First-principles data

At the r²SCAN+rVV10 level, w-ZnO:Ca with Ca at 8.33% of cation sites ((0001) film, equibiaxial strain +1%, one SQS realization, cell contents Zn₄₄Ca₄O₄₈) shows a volume per cation of 24.30 Å^3, a c/a of 1.556, a mean wurtzite u value of 0.3898 and a mean in-plane stress (tensile positive) of 1.8 GPa.
According to LDA, polar orthorhombic ZrO₂ (space group 29) with cation-site La at 6.25% and compensating O vacancies on 1.56% of the O sublattice ((001) film, equibiaxial strain -3%, one SQS realization, cell contents Zr₃₀La₂O₆₃) (remark: not checked against measurements) has an a-axis length of 5.082 Å, a b-axis lattice parameter of 4.890 Å and a cell length c of 5.196 Å.
At the HSE06 (relaxed in HSE06) level, interstitial H in amorphous In-Ga-Zn oxide (In:Ga:Zn = 1:1:4) (mean over samples) (remark: a learned potential made the glass; the activation energy is too high, to judge by measurements) shows an activation energy for long-range migration out of the deepest trap site, charge +1 of 1.29 eV.
According to PBEsol, C at the Σ7 (321)[-111] symmetric tilt grain boundary in bcc W (1.06 solute atoms per nm²) (remark: the same calculation in r2SCAN missed its lab check) has a ΔE_seg of the lowest-energy segregation site vs. the most stable bulk W site (negative = favourable) of -2.25 eV.
According to HSE06-D3(BJ)//r²SCAN+rVV10, the reaction N-H* + AlMe3 → N-AlMe2* + CH4 (first ligand exchange) on Si(100)-(2×1):NH₂,H (1 NH₂ + 1 H per dimer, all NH₂ on one side of the row) (cell area 1.18 nm²) (remark: its k-points omit Γ, so the gap may be too wide) has a calculated E_gap (thin slab, incl. surface states, before reaction) of 1.96 eV, an E_HOMO (slab, vs. vacuum, before reaction) of -4.82 eV, a slab ε_LUMO referenced to the vacuum level (before reaction) of -2.85 eV, a calculated thin-slab band gap including surface states at the transition state of 1.99 eV, a calculated electronic gap of the thin slab model with its surface states following the reaction and release of any volatile product of 1.96 eV and a highest occupied orbital energy E_HOMO of the reacted slab (vacuum level at zero, any gaseous product desorbed) of -4.56 eV.
At the transition-state theory on optB88-vdW//r²SCAN+rVV10 level, the reaction Hf(NMe2)4 → HfC8H24N4(H)* (in which the surface's O-H bond parts, with what it took from the surface in brackets; Hf(NMe2)4 = tetrakis(dimethylamido)hafnium) at a full inhibitor layer of chlorotrimethylsilane (bound by SiMe3Cl + H* → SiC3H9* + HCl; 2.5 per nm²) on OH-terminated amorphous HfO₂ (6.7 OH nm⁻²) (A = 1.19 nm², P = 10 Pa) (remark: not checked against measurements; a product has no bond to the surface, and might desorb; one patch of a glass that a learned potential made; the product can fall back, so it assumes a further step that takes 1 s; with estimated vibrations) shows a log10(net TOF / s⁻¹) at 150 °C, without competing reactions of -10.8, a log10(net TOF / s⁻¹) at 250 °C, without competing reactions of -12.7 and a log10(net TOF / s⁻¹) at 350 °C, without competing reactions of -14.0.
According to HSE06 at r²SCAN's lattice, the F_O-Hᵢ complex in monoclinic ordered Hf₀.₅Zr₀.₅O₂ (Pc, No. 7) (polar orthorhombic phase, alternating Hf and Zr (001) planes, -2 charge state, 3-fold coordinated O site, C1 symmetry) has a smallest bond length r(H–Zr) at the defect centre (96-site cell, one-point Brillouin-zone sampling) of 1.917 Å and a length of the F–Hf bond at the defect center in a supercell of 96 lattice sites with single-k-point sampling of 2.182 Å.
At the PBE0-D3(BJ) level, the gas-phase reaction Ge(NEtMe)4 → GeH(NEtMe)3 + MeN=CHMe (remark: not checked against measurements) shows a ΔH^‡(298 K), single step of 281.2 kJ mol⁻¹ and a ΔS^‡ for one step at 298 K, 1 bar of 5 J/(mol K).
According to r²SCAN on r²SCAN+rVV10 geometries, a free-standing (010) film of 8 cation layers cut from brookite (Pbca) TiO2 (indexed on a 9.2 × 5.4 × 5.1 Å cell, bare) (remark: not checked against measurements) has a surface energy γ (mean of both faces) of 1.06 J/m2 and an absolute value of the vacuum-level discontinuity across the film of 0.01 eV.
At the DD-RSH-CAM level, W_Hf in CdI2-type HfS₂ shows a shortest W–S bond length, q = +2 of 2.29 Å, an off-center distance of the W dopant, charge state +2 of 0.29 Å, a shortest W–S bond length, q = +1 of 2.29 Å, an off-center distance of the W dopant, charge state +1 of 0.14 Å, a shortest W–S bond length, q = 0 of 2.45 Å and an off-center distance of the W dopant, charge state 0 of 0.00 Å.
According to transition-state theory on rev-vdW-DF2//r²SCAN+rVV10, the reaction O-H* + Ta(NMe2)5 → O-Ta(NMe2)4* + HNMe2 (Ta(NMe2)5 = pentakis(dimethylamido)tantalum) at a full inhibitor layer of acetic acid (bound by AcOH + OH* → C2H3O2* + H2O; 3.4 per nm²), less one molecule per cell, on OH-terminated amorphous SiO₂ (4.1 OH nm⁻²) (A = 1.45 nm², P = 10 Pa) (remark: not checked against measurements; from a constrained structure, not a true saddle; one patch of a glass that a learned potential made; the slab has a lower form; with estimated vibrations) has an Arrhenius Ea of the reaction from the adsorbed state at 250 °C of 0.27 eV, a log10[k(250 °C)/s⁻¹] for the adsorbed precursor state reacting of 10.1 and a log10 of the reactive sticking probability at 250 °C of -6.9.
According to transition-state theory on r²SCAN+rVV10, the reaction Ru(PhEt)(Et-chd) → C16H21Ru* + H* (by C-H scission; Ru(PhEt)(Et-chd) = (1-ethyl-1,4-cyclohexadiene)(ethylbenzene)ruthenium) on clean (110) surface of molybdenum (A = 1.12 nm², P = 10 Pa) (remark: this method missed its lab check on sticking probabilities; crowded by its periodic images; the adsorbed molecule has a nearly broken bond) has an Arrhenius Ea of the reaction from the adsorbed state at 250 °C of 0.36 eV, a log10 of the attempt frequency for reaction from the adsorbed state in s⁻¹ at 250 °C of 13.8 and a log10[k(250 °C)/s⁻¹] for the adsorbed precursor state reacting of 10.3.
At the scalar-relativistic PBE0 level, a pair of neutral Na and W atoms in vacuum (lowest-energy state found, with respect to the isolated atoms) (remark: not checked against measurements) shows an interatomic potential at 0.6 Å of 644.3 eV, an interatomic potential at 0.7 Å of 368.7 eV and an interatomic potential at 0.8 Å of 224.6 eV.
At the ωB97M-V//ωB97X-D3(BJ) level, gaseous Si2H5(NiPr2) (name: (diisopropylamino)disilane) (remark: the ion is at best metastable) shows an adiabatic electron affinity (AEA) of -0.65 eV.
According to r²SCAN, vacancy-mediated Mo diffusion in cubic NiAl (Pm3̄m, No. 221) (occupying the Al lattice site, associated with a missing Al atom) (remark: not checked against measurements) has a solute–vacancy binding enthalpy at 0 K (positive when the pair is bound) of 0.32 eV.
According to HSE06, model 2 of the a-SiO₂/a-InGaZnO₄ interface with a nearby oxygen vacancy (1.3 Å into the amorphous InGaZnO4 from interface 2, total charge +2, reaction: H in the O vacancy + H on a nearby anion → the vacancy + H2) (remark: one path at one site in one model; not checked against measurements) has a backward barrier of 0.18 eV.